Simulation summary

The etch step *ReF5 + *F → ReF6(g) (the Re is an adatom, and takes F from the terrace) on Re(0001) with a terrace F coverage of 3.8 nm⁻² (cell area 1.05 nm²) was studied in RPBE//r²SCAN+rVV10 (remark: not checked against measurements; a higher saddle may lie on the way; the product is barely a minimum), where its reverse barrier (from the adsorbed products) equals -0.01 eV. The etch step (*Ge)3GeCl + H(g) → (*Ge)2GeHCl + *Ge• (H• breaking the Ge-Ge back bond) on Ge(111), with one Cl on each top Ge atom (1.25 nm² cell) was studied in HSE06-D3(BJ)//r²SCAN+rVV10 (remark: this method missed its lab check on barriers; its electronic state is in doubt; semilocal DFT tends to lower or remove radicals' barriers; the saddle may be that of another motion), where its reverse barrier equals 0.77 eV. The etch step *AsH2 + *AsH → *As + AsH3(g) (AsH3 forming from AsH2 and a neighbouring AsH; once the site has reacted with 3 HF) on clean In0.5Ga0.5As(110) (cell area 1.46 nm²) was studied in rev-vdW-DF2//r²SCAN+rVV10 (remark: not checked against measurements; a higher saddle may lie on the way; the alloy is an ordered stand-in; the initial surface may have a lower form; the saddle covers only a later part of the step; the saddle covers only part of the step), where its reverse barrier (from the adsorbed products) equals 0.20 eV. Within rev-vdW-DF2//r²SCAN+rVV10, the etch step (*O)3SiF + ClF3(g) → (*O)2SiF2 + *OClF2 (ClF3 breaking the Si-O back bond) on low-cristobalite SiO2(101) surface with 4.9 F per 100 Å² (in-plane cell area of 1.63 nm²) (remark: r2SCAN+rVV10 missed its lab check on barriers; a lower path may exist; other bonds change too) is found to have a reverse barrier of -0.01 eV. The etch step (*Si)SiF3 + HF(g) → *SiH + SiF4(g) (HF breaking the last Si-Si back bond; once the site has reacted with 2 HF) on H/Si(110) at a coverage of one H on every top-layer Si atom (in-plane cell area of 1.25 nm²) was studied in RPBE//r²SCAN+rVV10 (remark: r2SCAN+rVV10 missed its lab check on barriers; may include the relief of strain in an etched pit), where its reverse barrier (from the adsorbed products) equals 4.90 eV. Within HISS, a threefold-coordinated Ga with a dangling bond, bonded to two As and one O, near the interface of Al2O3 on the cation-terminated In0.5Ga0.5As(001) surface (0.5 Å into the In0.5Ga0.5As from interface 2, the lower cation-terminated (001) face of In0.5Ga0.5As against Al2O3, total charge 0, reaction: Ga• + HCl → Ga-Cl + H) (remark: one path at one site in one model; the dangling bond's spin starts on another atom; the released atom ends up bonded, not free; the products have a lower arrangement; not checked against measurements) is found to have a reverse barrier of 1.40 eV and a reaction energy (final less initial state) of -1.23 eV. Within DFT-HSE06, a threefold-coordinated Si atom with one dangling bond and three Si neighbours, near the interface between SiO2 and Si(001) (0.7 Å into the Si from interface 2, total charge 0, reaction: Si• + H2 → Si-H + H) (remark: one path at one site in one model; the released atom ends up bonded, not free; an end point may not be fully relaxed; more than one step, with one saddle converged; the path dips below its end; this method missed its lab check) is found to have a reverse barrier of 1.06 eV. Within r²SCAN+rVV10, a C dangling bond (backed by three Si) near the interface of SiO2 on the polar faces of 4H-SiC (model 4) (0.8 Å into the 4H-SiC from interface 2, the C face, (000-1), of 4H-SiC against SiO2, total charge 0, reaction: C• + H2 → C-H + H) (remark: one path at one site in one model; the products have a lower arrangement; the same calculation in HSE06 missed its lab check) is found to have a reverse barrier of 0.16 eV and a reaction energy (final less initial state) of -0.05 eV. Within DFT-r2SCAN, a regular In-O bond near the interface of a-Al2O3 deposited on bixbyite In2O3(001) (0.6 Å into the bixbyite In2O3 from interface 2, total charge 0, reaction: In-O + H2 → In-H + H-O) (remark: one path at one site in one model; the end is hardly a minimum; not checked against measurements) is found to have a reverse barrier of 0.02 eV and a reaction energy (final less initial state) of 1.34 eV. Within RPBE//r²SCAN+rVV10, the etch step *TiCl + HCl(g) → *TiCl-Cl + H (on 1 O) (HCl splitting its H-Cl bond) on chlorinated rutile TiO2(110), with 2.6 terminal Cl and 2.6 bridging Cl per nm² (1.15 nm² cell) (remark: not checked against measurements; a higher saddle may lie on the way; includes the strain of a crowded layer; other bonds change too; sensitive to the slab's thickness; the product isn't quite the equation's; the saddle covers only a later part of the step; the saddle covers only part of the step) is found to have a reverse barrier of 0.37 eV. The reaction Ga(CH3)3(g) + H* → Ga(CH3)2* + CH4(g) (exchange with a surface group; the molecule's C atom bonds to the surface group's H atom, and the rest of the molecule stays on the surface) at a surface Al atom on H-covered AlN(0001) (H on three top atoms in four, 1.00 nm² cell) was studied in RPBE//r²SCAN+rVV10 (remark: not checked against measurements; other bonds change too; the product isn't quite the equation's), where its reverse barrier (from the adsorbed products) equals 1.47 eV. near-interface regular oxygen atom, a-HfO2 on a-InGa3Zn2O8 (0.9 Å into the amorphous HfO2 from interface 2, total charge +1, reaction: O-H → H on another O, sought towards the channel's middle) was studied in HISS (remark: one path at one site in one model; not checked against measurements), where its reverse barrier equals 0.79 eV. Within rev-vdW-DF2//r²SCAN+rVV10, the reaction GeH3* + H* → GeH2* + H2(g) (elimination from an adsorbed fragment; the group's H leaves with the other site's H) at the two atoms of one dimer (Ge-GeH3 and Ge-H) on otherwise hydrogen-terminated Si(001) 2x1 surface (surface supercell of 2.36 nm²) (remark: not checked against measurements; may be too high, as the path was followed without spin; the path's product lies well above the lowest) is found to have a reverse barrier (from the adsorbed products) of 0.04 eV and an overall barrier (largest rise from any state to a later one, desorption included) of 1.79 eV. a silicon dangling bond back-bonded to three oxygen atoms near the interface of SiO2 with Si0.75Ge0.25(110) coherently strained to Si (4.3 Å into the amorphous SiO2 from interface 2, total charge 0, reaction: Si• + H2 → Si-H + H) was studied in RPBE (remark: one path at one site in one model; the products have a lower arrangement; no saddle lies above both ends; the same calculation in HSE06 missed its lab check), where its reverse barrier equals 0.00 eV. Within RPBE, vacant O site near the boundary between non-crystalline Al2O3 and non-crystalline InGaZnO4 (0.4 Å into the amorphous Al2O3 from interface 2, total charge 0, reaction: the O vacancy + H2 → 2 H on its cations) (remark: one path at one site in one model; the H2 is bound to the site; not checked against measurements) is found to have a reverse barrier of 1.09 eV. near-interfacial nitrogen vacancy in the Al2O3/Al0.25Ga0.75N(0001) system (4.0 Å into the Al0.25Ga0.75N from interface 1, the Ga face, (0001), of Al0.25Ga0.75N against Al2O3, total charge +2, reaction: H in the N vacancy → the vacancy + H on a nearby anion) was studied in DFT-r2SCAN (remark: one path at one site in one model; the products have a lower arrangement; not checked against measurements), where its reverse barrier equals 0.69 eV and its reaction energy (final less initial state) equals 1.59 eV. Within DFT-HSE06, vacant O site near the junction of Si4O5N2 with the (001) surface of Si (0.3 Å into the amorphous Si4O5N2 from interface 1, total charge 0, reaction: Si-Si + HF → Si-F + H-Si) (remark: one path at one site in one model; not checked against measurements) is found to have a reverse barrier of 2.77 eV. Within DFT-r2SCAN, an N dangling bond (backed by three Ga) near the interface of Al2SiO5 on GaN(0001) (1.1 Å into the GaN from interface 2, the N face, (000-1), of GaN against Al2SiO5, total charge 0, reaction: N• + H2 → N-H + H) (remark: one path at one site in one model; a doubtful saddle; no saddle lies above both ends; the released atom ends up bonded, not free; not checked against measurements) is found to have a reverse barrier of 0.73 eV. The reaction Hf(NEtMe)4 → Hf(NEtMe)3* + NEtMe* (dissociative adsorption) on clean β-Si3N4(0001) (surface supercell of 1.50 nm²) was studied in RPBE//r²SCAN+rVV10 (remark: r2SCAN+rVV10 missed its lab check on barriers; other bonds change too), where its reverse barrier equals 0.89 eV. Within rev-vdW-DF2//r²SCAN+rVV10, the reaction WCl4* → WCl3* + Cl* (further dissociation; following WCl5 → WCl4* + Cl*; the grafted W is bonded to four Ru of the surface) on unpassivated Ru(0001) surface (surface supercell of 1.01 nm²) (remark: not checked against measurements) is found to have a reverse barrier of 0.16 eV. Within DFT-HSE06, near-interface regular oxygen atom, a-HfO2 on a-In3GaZn2O8 (5.5 Å into the amorphous HfO2 from interface 1, total charge +1, reaction: O-H → H on another O, sought towards the channel's middle) (remark: one path at one site in one model; the products have a lower arrangement; not checked against measurements) is found to have a reverse barrier of 0.19 eV and a reaction energy (final less initial state) of 0.13 eV. Within rev-vdW-DF2//r²SCAN+rVV10, the etch step *Ga + *OH + HF(g) + HF(g) → *Ga-F + HF(g) + H2O(g) (HF turning OH into H2O, with a second HF as the proton's relay, with its F going to Ga) on a-InGaZnO4 with 6.9 OH/nm² (cell area 1.16 nm²) (remark: not checked against measurements; a barrierless path may exist; a higher saddle may lie on the way; one patch of a glass that a learned potential made; the product is barely a minimum; the saddle covers only a later part of the step; the saddle covers only part of the step; the surface is metastable, as it has a lower form) is found to have a reverse barrier (from the adsorbed products) of 0.01 eV. vacant O site near the boundary between non-crystalline Al2O3 and non-crystalline InGaZn4O7 (2.1 Å into the amorphous Al2O3 from interface 2, total charge +2, reaction: H in the O vacancy + H on a nearby anion → the vacancy + H2) was studied in DFT-HSE06 (remark: one path at one site in one model; the products have a lower arrangement; not checked against measurements), where its reverse barrier equals 0.29 eV and its reaction energy (final less initial state) equals 1.13 eV. near-interface regular oxygen atom, a-Al2O3 on a-In3GaZn2O8 (4.2 Å into the amorphous In3GaZn2O8 from interface 2, total charge +1, reaction: O-H → H on another O, sought towards the channel's middle) was studied in HISS (remark: one path at one site in one model; the products have a lower arrangement; not checked against measurements), where its reverse barrier equals 0.56 eV and its reaction energy (final less initial state) equals -0.25 eV. Within r²SCAN+rVV10, the ligand transfer F* + HCl → Cl* + HF, which hands Cl to a top Sc atom (originally bonded to 5 F) on fivefold-coordinated site on ScF3(100) (cell area 1.62 nm²) (remark: this method missed its lab check on barriers; a barrierless path may exist; a higher saddle may lie on the way; a lower path may exist; the saddle covers only a later part of the step; the saddle covers only part of the step; the saddle may be that of another motion) is found to have a reverse barrier (from the adsorbed products) of 0.25 eV. Within r²SCAN+rVV10, vacant O site near the boundary between non-crystalline HfO2 and non-crystalline InGaZn4O7 (0.6 Å into the amorphous InGaZn4O7 from interface 1, total charge 0, reaction: the O vacancy + H2 → 2 H on its cations) (remark: one path at one site in one model; the H2 is bound to the site; the products have a lower arrangement; not checked against measurements) is found to have a reverse barrier of 1.35 eV. Within r²SCAN+rVV10, threefold-coordinated Si with back bonds to one Ge, one O and one Si near the interface of HfO2/SiO2 on Si-strained Si0.75Ge0.25(001) (0.6 Å into the Si0.75Ge0.25 from interface 1, the upper (001) face of Si0.75Ge0.25 against SiO2, total charge 0, reaction: Si-H + NH3 → Si-NH2 + H2) (remark: one path at one site in one model; an end point may not be fully relaxed; the products have a lower arrangement; not checked against measurements) is found to have a reverse barrier of 0.94 eV and a reaction energy (final less initial state) of 2.72 eV. Within RPBE//r²SCAN+rVV10, the etch step *GeF2 + HCl(g) → *GeF2-Cl + H (on 1 O) (HCl splitting its H-Cl bond) on fluorinated rutile GeO2(110), with 5.6 terminal F and 5.6 bridging F per nm² (at a site with one Ge that starts bonded to O at 1.84, O at 1.84, O at 1.86, O at 1.86, F at 1.92 and F at 1.92 Å, 1.07 nm² cell) (remark: not checked against measurements; other bonds change too; sensitive to the slab's thickness; the product isn't quite the equation's) is found to have a reverse barrier of 0.11 eV. Within RPBE, a threefold-coordinated Si atom with one dangling bond and three Si neighbours, near the interface between Si2N2O and Si(001) (1.0 Å into the Si from interface 2, total charge 0, reaction: Si• + H2 → Si-H + H) (remark: one path at one site in one model; the released atom ends up bonded, not free; an end point may not be fully relaxed; the path dips below its end; the same calculation in HSE06 missed its lab check) is found to have a reverse barrier of 0.91 eV and a reaction energy (final less initial state) of -0.10 eV. Within DFT-HSE06, a regular Ge-O bond near the interface of GeO2 on Ge(001) (1.4 Å into the amorphous GeO2 from interface 1, total charge 0, reaction: Ge-O + HF → Ge-F + H-O) (remark: one path at one site in one model; may include a change elsewhere in the stack; not checked against measurements) is found to have a reverse barrier of 0.62 eV. Within DFT-r2SCAN, vacant O site near the boundary between non-crystalline HfO2 and non-crystalline In2O3 (2.0 Å into the amorphous HfO2 from interface 1, total charge +1, reaction: H in the O vacancy → the vacancy + H on a nearby anion) (remark: one path at one site in one model; the products have a lower arrangement; not checked against measurements) is found to have a reverse barrier of 0.88 eV and a reaction energy (final less initial state) of 0.67 eV. Within HISS, ordinary Si–O bond in the vicinity of the interface of amorphous HfO2 on amorphous SiO2 (1.3 Å into the amorphous SiO2 from interface 1, total charge 0, reaction: Si-O + HF → Si-F + H-O) (remark: one path at one site in one model; an end point may not be fully relaxed; more than one step, with one saddle converged; not checked against measurements) is found to have a reverse barrier of 0.16 eV.